When the gas-phase reaction SiH3(NHtBu) → SiH3(NH2) + Me2C=CH2 is calculated with transition-state theory on CCSD(T)//PBE0-D3(BJ) (remark: not checked against measurements), the log10 of the high-pressure rate constant in s⁻¹ (200 °C) is -19.4, the log10 of the high-pressure rate constant in s⁻¹ (300 °C) is -13.6 and the log10 of the high-pressure rate constant in s⁻¹ (400 °C) is -9.5.
We ran transition-state theory on ωB97M(2)//PBE0-D3(BJ) on the gas-phase reaction InH2(NiPr2) → InH2(NHiPr) + propene (remark: not checked against measurements) and found that its log10 of the high-pressure rate constant in s⁻¹ (200 °C) is -16.2, its log10 of the high-pressure rate constant in s⁻¹ (300 °C) is -11.0 and its log10 of the high-pressure rate constant in s⁻¹ (400 °C) is -7.3.
We ran transition-state theory on CCSD(T)//PBE0-D3(BJ) on the gas-phase reaction ZnH(vinyl) → ZnH2 + C2H2 (remark: not checked against measurements) and found that its log10 of the high-pressure rate constant in s⁻¹ (200 °C) is -12.2, its log10 of the high-pressure rate constant in s⁻¹ (300 °C) is -7.7 and its log10 of the high-pressure rate constant in s⁻¹ (400 °C) is -4.6.
We ran transition-state theory on PBE0-D3(BJ) on the gas-phase reaction SbH2(OtBu) → SbH + tBuOH (remark: not checked against measurements; the products need a change of spin) and found that its log10 of the high-pressure rate constant in s⁻¹ (200 °C) is -7.2, its log10 of the high-pressure rate constant in s⁻¹ (300 °C) is -3.6 and its log10 of the high-pressure rate constant in s⁻¹ (400 °C) is -1.1.